{"formula": "RuY3Ba", "sg": "Pmma", "case": "(001) surface, d_slab = 6.6 Å", "xc": "BLYP", "density of states within about 0.2 eV of the Fermi energy [states/eV per atom]": 1.312}
{"formula": "Nb4HfN5", "sg": "I4/m", "case": "(100) surface, d_slab = 14.1 Å", "xc": "r2SCAN meta-GGA", "density of states within about 0.2 eV of the Fermi energy [states/eV per atom]": 0.299}